{"formula": "Bi1 C1 O3", "sg": "R-3m, no. 166", "case": "sheet, 1 ML", "xc": "rev-vdW-DF2", "VBM depth below vacuum [eV]": 5.59}
{"formula": "tetragonal H4NI", "case": "sheet, 2-layer slab", "xc": "r²SCAN+D3(BJ)", "calculated direct band gap [eV]": 4.648}
{"formula": "Al1 O3 V1", "sg": "P2_1/m, no. 11", "xc": "SCAN+rVV10", "remark": "not the ground state", "maximum spin magnetic moment on a single atom [μB]": 1.875}
{"formula": "potassium tetrachloroaurate(III)", "sg": "P2_1/c, no. 14", "case": "neutral potassium self-interstitial (K_{i}), supercell size: 24 atoms, reference: pure elements", "xc": "AM05", "remark": "doubtful: it includes the strain energy of another functional's geometry", "ΔE_f [eV]": -2.25}
{"formula": "C15 TiCo2", "sg": "Fd-3m, no. 227", "case": "aluminum incorporated on the titanium sublattice (AlTi), 1 in every 8 substituted", "xc": "optB86b-vdW", "D(E) averaged from about 0.4 eV below to about 0.4 eV above E_F [states/eV per atom]": 1.415}
{"formula": "In1 Sb5 Te9", "sg": "P3m1, no. 156", "xc": "TPSS", "calculated ε(lowest unoccupied) − ε(highest occupied) [eV]": 0.021}
{"formula": "Ce1 Ge1 Ti1", "sg": "P4/nmm, no. 129", "xc": "MS-PBEl", "D(E) averaged from about 0.2 eV below to about 0.2 eV above E_F [states/eV per atom]": 1.507, "spin polarisation near the Fermi level [%]": 55.10, "maximum spin magnetic moment on a single atom [μB]": 0.849}
{"formula": "ScGe3", "sg": "Cmcm", "case": "neutral N interstitial, 32-atom cell", "xc": "PBEsol", "D(E) averaged from about 0.4 eV below to about 0.4 eV above E_F [states/eV per atom]": 0.325}
{"formula": "Au7 Pd3", "sg": "C2/m, no. 12", "case": "platinum incorporated on the gold sublattice (PtAu) (site 3 of 4), 2.86% Pt substitution", "xc": "r²SCAN", "D(E) averaged from about 0.4 eV below to about 0.4 eV above E_F [states/eV per atom]": 0.385}
{"formula": "HfAgZn", "sg": "P-6m2", "case": "(11-20) surface, 4.5 Å film", "xc": "PET-MAD-S 1.6 (machine-learned potential)", "surface formation energy [J m-2]": 1.50}
{"formula": "Cu2 Si2 Yb1", "sg": "I4/mmm, no. 139", "xc": "PBEsol", "volume [Å³/atom]": 15.2}
{"formula": "Bi1 Mo1 Ti2", "sg": "P4/mmm, no. 123", "case": "neutral titanium-on-molybdenum antisite (TiMo), supercell size: 32 atoms, reference: pure elements", "xc": "TM", "remark": "doubtful: it includes the strain energy of another functional's geometry", "ΔE_f [eV]": -0.22}
{"formula": "MgHg2ZnTe4", "sg": "R3m", "case": "(11-20) surface, 9.0 Å film", "xc": "HSE06", "VBM depth below vacuum [eV]": 5.64}
{"formula": "Mg2 Rh2 Sr1(100) slab", "sg": "P4/mbm, no. 127", "case": "11.6 Å thick film", "xc": "HSE06", "remark": "doubtful: it includes the strain energy of another functional's geometry", "surface formation energy [J m-2]": 1.34}
{"formula": "Ru5 Y1 Zr4(101) slab", "sg": "P4/mmm, no. 123", "case": "9.6 Å thick film", "xc": "HSE06", "calculated E_g [eV]": 0.00}
{"formula": "Co2 Hf1 Si2", "sg": "I4/mmm, no. 139", "xc": "HSE12", "D(E) averaged from about 0.4 eV below to about 0.4 eV above E_F [states/eV per atom]": 0.255}
{"formula": "shandite-type Co3Sn2S2", "case": "neutral vacant tin site (VSn) (6-fold site), supercell size: 28 atoms, reference: pure elements", "xc": "PBEsol", "ΔE_f [eV]": 2.03}
{"formula": "cobalt(II) telluride", "sg": "P4/nmm, no. 129", "case": "iron incorporated on the cobalt sublattice (FeCo), 1 in every 16 substituted", "xc": "r²SCAN+rVV10", "remark": "doubtful", "substitution energy E_sub [eV]": -0.90}
{"formula": "Cl1 H1 Li2(11-20) slab", "sg": "R-3m, no. 166", "case": "15.0 Å thick film", "xc": "HSE06@PBE", "calculated E_g [eV]": 4.69}
{"formula": "α′-Ag3In", "sg": "Pm-3m, no. 221", "case": "germanium incorporated on the silver sublattice (GeAg), 1 in every 24 substituted", "xc": "PET-OMat-S (machine-learned potential)", "substitution energy E_sub [eV]": 0.52}
{"formula": "Sr3ZnTaNbO9", "sg": "P3m1", "xc": "MACE-MPA-0+D3(BJ) (machine-learned potential)", "E_form [eV/atom]": -2.97}
{"formula": "Cr1 P1 S3 Te1", "sg": "C2/m, no. 12", "case": "sheet, 1 ML", "xc": "r²SCAN+rVV10", "E_form [eV/atom]": -0.48}
{"formula": "As1 Au1 Te1(100) slab", "sg": "C2/m, no. 12", "case": "11.9 Å thick film", "xc": "PBEsol", "remark": "doubtful", "D(E) averaged from about 0.2 eV below to about 0.2 eV above E_F [states/eV per atom]": 0.416}
{"formula": "C2 P1 Sn1 Ti4", "sg": "P-6m2, no. 187", "xc": "PBEsol", "D(E) averaged from about 0.2 eV below to about 0.2 eV above E_F [states/eV per atom]": 0.333, "VRH shear modulus G [GPa]": 118.0, "E_VRH [GPa]": 287.1, "single-crystal elastic constant C11 [GPa]": 310.0, "single-crystal elastic constant C12 [GPa]": 90.38, "single-crystal elastic constant C13 [GPa]": 99.40}
{"formula": "β′-molybdenum(VI) oxide", "case": "selenium incorporated on the molybdenum sublattice (SeMo) (site 2 of 2), 1 in every 8 substituted", "xc": "PBEsol", "substitution energy E_sub [eV]": 7.33}
{"formula": "Mn5Si3-type Y5Si3", "case": "platinum incorporated on the silicon sublattice (PtSi), 1 in every 12 substituted", "xc": "rMS-RPBEl", "remark": "doubtful: it includes the strain energy of another functional's geometry", "substitution energy E_sub [eV]": -0.19}
{"formula": "La2NTe", "sg": "Cccm", "case": "neutral N vacancy, 32-atom cell, from the pure elements", "xc": "r²SCAN+D3(BJ)-ATM", "remark": "doubtful: it includes the strain energy of another functional's geometry", "ΔE_f [eV]": 3.71}
{"formula": "cupric oxide(100) slab", "sg": "I4/m, no. 87", "case": "10.3 Å thick film", "xc": "r²SCAN", "mean distance to the closest neighbouring atom [Å]": 1.903, "extent of the slab's atomic coordinates along the surface normal [Å]": 8.461, "minimum nearest-neighbour distance [Å]": 1.874}
{"formula": "Bi2 Ge3 O9", "sg": "P6_3/m, no. 176", "xc": "HSE06", "calculated largest energy gap near the Fermi level [eV]": 4.482, "calculated ε(lowest unoccupied) − ε(highest occupied) [eV]": 4.482}
{"formula": "InGa7Se5S3", "sg": "P3m1", "case": "neutral Ga interstitial, 48-atom cell", "xc": "rVV10", "calculated ε(lowest unoccupied) − ε(highest occupied) [eV]": 0.000}
{"formula": "B2 Pb1 Se4(100) slab", "sg": "I422, no. 97", "case": "7.4 Å thick film", "xc": "HSE06", "surface formation energy [J m-2]": 0.17}
{"formula": "Cu2 Ga3 Zr2", "sg": "P2_1/m, no. 11", "case": "neutral vacant gallium site (VGa) (3-fold site), supercell size: 28 atoms, reference: pure elements", "xc": "r²SCAN+D3(BJ)-ATM", "ΔE_f [eV]": 2.38}